Calculated properties

Compound & Symmetry & Case & Functional & Remark & Result \\
\hline
Pb2RuBiO6 & P2_1/c & (001) facet, 4.2-Å-thick slab & PBEsol+DMFT & not the ground state & computed band gap 0.00 eV \\
CaO2 & Pna21 & (100) surface, 14.0 Å film & HSEsol & - & computed minimum vertical band gap 3.995 eV \\